First-principles data

Formula	Symmetry	Case	Theory	in-plane ρ_0 × λ (⊥ c) [10⁻¹⁶ Ω m²]	Bulk resistivity × MFP, c direction [10⁻¹⁶ Ω m²]	Elastic strain energy [meV atom⁻¹]	Direction-averaged in-plane stress σ_ip (positive for tension) [GPa]
Ta	Im-3m	+1.5% biaxial strain in the (001) plane, other dimensions held	DFT-r2SCAN	4.546	4.342	10.71	6.163